Simulation summary

DFT (r2SCAN) predicts that Zr5BN4 [I4/m] has an average QTAIM atomic volume of Zr of 11.7 Å³, an average QTAIM atomic volume of B of 15.1 Å³ and an average QTAIM atomic volume of N of 13.0 Å³.
r2SCAN+rVV10 gives monoclinic LiSbAt4 [C2/m] an average QTAIM atomic volume of Li of 4.3 Å³, an average QTAIM atomic volume of Sb of 25.1 Å³ and an average QTAIM atomic volume of At of 50.7 Å³.
DFT (r2SCAN) gives RbGa(HPO3)2 [P63mc] an average QTAIM atomic volume of Rb of 25.4 Å³, an average QTAIM atomic volume of Ga of 6.7 Å³, an average QTAIM atomic volume of H of 8.8 Å³, an average QTAIM atomic volume of P of 3.6 Å³ and an average QTAIM atomic volume of O of 15.3 Å³.
r2SCAN+rVV10 gives C12H14CdCl4N2 [P21/c] an average QTAIM atomic volume of N of 13.2 Å³, an average QTAIM atomic volume of H of 4.7 Å³, an average QTAIM atomic volume of Cd of 15.5 Å³, an average QTAIM atomic volume of C of 11.0 Å³ and an average QTAIM atomic volume of Cl of 30.9 Å³.
DFT (r2SCAN) gives monoclinic K2In2GeO6 [C2/m] an average QTAIM atomic volume of K of 18.7 Å³, an average QTAIM atomic volume of In of 12.1 Å³, an average QTAIM atomic volume of Ge of 6.5 Å³ and an average QTAIM atomic volume of O of 14.7 Å³.
DFT (r2SCAN) gives rhombohedral Ni6ZnAl8 [R-3] an average QTAIM atomic volume of Ni of 21.7 Å³, an average QTAIM atomic volume of Zn of 12.9 Å³ and an average QTAIM atomic volume of Al of 7.4 Å³.
DFT (r2SCAN) predicts that tetragonal TaW [P4/nmm] has an average QTAIM atomic volume of Ta of 16.0 Å³ and an average QTAIM atomic volume of W of 17.7 Å³.
DFT (r2SCAN) gives BaMgZn2Ga2 [P-3m1] an average QTAIM atomic volume of Ba of 29.3 Å³, an average QTAIM atomic volume of Mg of 6.6 Å³, an average QTAIM atomic volume of Zn of 22.4 Å³ and an average QTAIM atomic volume of Ga of 26.0 Å³.
r2SCAN+rVV10 gives monoclinic Tl3AcSb2Te6 [C2/m] an average QTAIM atomic volume of Tl of 32.3 Å³, an average QTAIM atomic volume of Ac of 27.6 Å³, an average QTAIM atomic volume of Sb of 26.0 Å³ and an average QTAIM atomic volume of Te of 41.6 Å³.
r2SCAN+rVV10 predicts that K2LiScBr6 [Fm-3m] has an average QTAIM atomic volume of K of 24.1 Å³, an average QTAIM atomic volume of Li of 3.7 Å³, an average QTAIM atomic volume of Sc of 10.1 Å³ and an average QTAIM atomic volume of Br of 38.6 Å³.
DFT (r2SCAN) gives Sr3CaSn4O12 [Pm] an average QTAIM atomic volume of Sr of 15.7 Å³, an average QTAIM atomic volume of Ca of 12.2 Å³, an average QTAIM atomic volume of Sn of 9.6 Å³ and an average QTAIM atomic volume of O of 13.6 Å³.
DFT (r2SCAN) predicts that trigonal YCrPaO6 [P312] has an average QTAIM atomic volume of Y of 12.1 Å³, an average QTAIM atomic volume of Cr of 6.9 Å³, an average QTAIM atomic volume of Pa of 16.1 Å³ and an average QTAIM atomic volume of O of 13.4 Å³.
DFT (r2SCAN) predicts that orthorhombic TiIr [Cmcm] has an average QTAIM atomic volume of Ti of 9.0 Å³ and an average QTAIM atomic volume of Ir of 21.6 Å³.
r2SCAN+rVV10 predicts that orthorhombic RbGdMgSe3 [Cmcm] has an average QTAIM atomic volume of Rb of 29.1 Å³, an average QTAIM atomic volume of Gd of 17.6 Å³, an average QTAIM atomic volume of Mg of 6.3 Å³ and an average QTAIM atomic volume of Se of 41.8 Å³.
r2SCAN+rVV10 predicts that rhombohedral Y2GeSe [R-3m] has an average QTAIM atomic volume of Y of 16.1 Å³, an average QTAIM atomic volume of Ge of 34.1 Å³ and an average QTAIM atomic volume of Se of 33.0 Å³.
DFT (r2SCAN) gives TaPt8Al2 [C2/m] an average QTAIM atomic volume of Ta of 11.7 Å³, an average QTAIM atomic volume of Pt of 18.2 Å³ and an average QTAIM atomic volume of Al of 4.8 Å³.
r2SCAN+rVV10 gives monoclinic Cs4As2O5 [Cm] an average QTAIM atomic volume of Cs of 34.8 Å³, an average QTAIM atomic volume of As of 22.6 Å³ and an average QTAIM atomic volume of O of 16.9 Å³.
r2SCAN+rVV10 gives monoclinic C2H10GaN [C2/c] an average QTAIM atomic volume of N of 10.6 Å³, an average QTAIM atomic volume of H of 8.1 Å³, an average QTAIM atomic volume of Ga of 15.0 Å³ and an average QTAIM atomic volume of C of 9.4 Å³.
DFT (r2SCAN) gives monoclinic ZnBe2Te3 [Cc] an average QTAIM atomic volume of Zn of 16.5 Å³, an average QTAIM atomic volume of Be of 3.1 Å³ and an average QTAIM atomic volume of Te of 41.4 Å³.
DFT (r2SCAN) predicts that RbNbO(SO4)2 [Pnma] has an average QTAIM atomic volume of Rb of 28.2 Å³, an average QTAIM atomic volume of Nb of 9.7 Å³, an average QTAIM atomic volume of S of 3.5 Å³ and an average QTAIM atomic volume of O of 16.6 Å³.
r2SCAN+rVV10 gives InGaBr4 [P2/c] an average QTAIM atomic volume of In of 32.2 Å³, an average QTAIM atomic volume of Ga of 12.5 Å³ and an average QTAIM atomic volume of Br of 38.3 Å³.
DFT (r2SCAN) gives tetragonal LaTaN2S [P4mm] an average QTAIM atomic volume of La of 19.4 Å³, an average QTAIM atomic volume of Ta of 11.7 Å³, an average QTAIM atomic volume of N of 14.8 Å³ and an average QTAIM atomic volume of S of 29.4 Å³.
r2SCAN+rVV10 predicts that triclinic C19H14F3OP [P-1] has an average QTAIM atomic volume of C of 11.2 Å³, an average QTAIM atomic volume of H of 6.3 Å³, an average QTAIM atomic volume of P of 5.0 Å³, an average QTAIM atomic volume of O of 18.6 Å³ and an average QTAIM atomic volume of F of 14.6 Å³.
DFT (r2SCAN) gives monoclinic VCoSi [P2_1/m] an average QTAIM atomic volume of V of 9.9 Å³, an average QTAIM atomic volume of Co of 12.4 Å³ and an average QTAIM atomic volume of Si of 13.3 Å³.
r2SCAN+U gives monoclinic Cs4Cu3F10 [C2/m] an average QTAIM atomic volume of Cs of 33.7 Å³, an average QTAIM atomic volume of Cu of 8.9 Å³ and an average QTAIM atomic volume of F of 14.7 Å³.
DFT (r2SCAN) gives orthorhombic LaRuSn2 [Cmcm] an average QTAIM atomic volume of La of 22.9 Å³, an average QTAIM atomic volume of Ru of 22.0 Å³ and an average QTAIM atomic volume of Sn of 24.7 Å³.
DFT (r2SCAN) predicts that Ta12W [R-3m] has an average QTAIM atomic volume of Ta of 18.2 Å³ and an average QTAIM atomic volume of W of 21.5 Å³.
DFT (r2SCAN) predicts that hexagonal NaHg2O2I [P6_222] has an average QTAIM atomic volume of Na of 9.6 Å³, an average QTAIM atomic volume of Hg of 23.2 Å³, an average QTAIM atomic volume of O of 16.0 Å³ and an average QTAIM atomic volume of I of 42.9 Å³.
DFT (r2SCAN) predicts that tetragonal Ba2Au3Sn4Bi [P-4m2] has an average QTAIM atomic volume of Ba of 28.3 Å³, an average QTAIM atomic volume of Au of 29.4 Å³, an average QTAIM atomic volume of Sn of 26.2 Å³ and an average QTAIM atomic volume of Bi of 31.5 Å³.
r2SCAN+rVV10 gives hexagonal CsK3ZnBi2 [P6_3/mmc] an average QTAIM atomic volume of Cs of 45.5 Å³, an average QTAIM atomic volume of K of 26.2 Å³, an average QTAIM atomic volume of Zn of 31.1 Å³ and an average QTAIM atomic volume of Bi of 67.8 Å³.
DFT (r2SCAN) gives Na10O3Br4 [I4/mmm] an average QTAIM atomic volume of Na of 9.5 Å³, an average QTAIM atomic volume of O of 21.5 Å³ and an average QTAIM atomic volume of Br of 44.2 Å³.
r2SCAN+rVV10 predicts that triclinic C16H28Cl2N4NiO8 [P-1] has an average QTAIM atomic volume of N of 11.8 Å³, an average QTAIM atomic volume of H of 6.1 Å³, an average QTAIM atomic volume of Ni of 12.0 Å³, an average QTAIM atomic volume of C of 8.2 Å³, an average QTAIM atomic volume of O of 17.4 Å³ and an average QTAIM atomic volume of Cl of 5.5 Å³.